Computed values

crystal & symmetry & system & theory & remark & result & experiment \\
\hline
hafnium oxide & - & 2D sheet & PW91 & - & electron affinity 3.05 eV & - \\
NiCuF4 & No. 65 & - & PET-OMat-S (machine-learned potential) & - & lowest optical phonon at the zone centre (negative if imaginary) -205.7 cm⁻¹ & - \\
Sn4GeC3 & No. 215 & - & HSE06 & - & calculated band gap 0.00 eV & - \\
Ni2PdPtSi4 & No. 6 & biaxially strained by +2.4% in the (010) plane & MACE-MPA-0 (machine-learned potential) & - & energy relative to the unstrained cell 7.963 meV/atom; mean in-plane stress, positive in tension 3.964 GPa & - \\
rocksalt mercury sulfide & - & under 8 GPa & PBE & - & lattice constant a 5.404 Å; density 9.793 g/cm³; mean distance to the nearest neighbour 2.702 Å; shortest distance from Hg to its first shell of neighbours 2.702 Å; longest distance from Hg to its first shell of neighbours 2.702 Å; change in volume -8.975 % & HgS (red, hexagonal, P3121) at ambient pressure: density = 8.17 g/cm³ (298 K) \\
AlB2N2P & No. 156 & - & r²SCAN & - & hole mass (harmonic mean over directions) 0.364 m_e; shear modulus (Hill average) 138.7 GPa; Young's modulus (Hill average) 343.2 GPa; elastic constant C11 388.4 GPa; elastic constant C12 171.8 GPa & - \\
AlGa2As2Sb & No. 156 & uniaxial [11-20] strain of +0.5% & PET-OMat-S (machine-learned potential) & - & volume 25.8 Å³ per atom & - \\
Hg4Mg2Se3Te3 & No. 156 & - & MACE-MPA-0+D3(BJ) (machine-learned potential) & - & shear modulus (Hill average) 11.91 GPa; Young's modulus (Hill average) 32.56 GPa; elastic constant C11 59.93 GPa; elastic constant C12 38.18 GPa; elastic constant C13 28.36 GPa; elastic constant C33 59.37 GPa & - \\
ZnCdIn4O8 & F-43m & - & PBE+D3(BJ) & - & calculated smallest direct gap 1.077 eV & - \\
VNb4ZrN6 & No. 156 & under 4 GPa & PBEsol & - & volume 10.2 Å³ per atom & - \\
Nb3TiCN3 & No. 123 & - & PET-OMat-S (machine-learned potential) & - & energy of formation -1.00 eV per atom & - \\
TiGe3O8 & Immm & - & SevenNet-l3i5 (machine-learned potential) & - & energy of formation -1.94 eV per atom & - \\
AlGa2ScN4 & No. 6 & uniaxial [010] strain of +1% & PBE & doubtful & hole mass (harmonic mean over directions) 2.977 m_e & - \\
SnTa3Se6 & No. 193 & - & MACE-MPA-0 (machine-learned potential) & - & shear modulus (Hill average) 31.58 GPa; Young's modulus (Hill average) 80.21 GPa; elastic constant C11 123.3 GPa; elastic constant C12 40.51 GPa; elastic constant C13 32.07 GPa; elastic constant C33 80.62 GPa & - \\
In3Ni6Tm2 & No. 167 & - & PBE & - & energy of formation -0.23 eV per atom & - \\
AlTaScAs & No. 59 & - & PBEsol & - & volume 18.8 Å³ per atom & - \\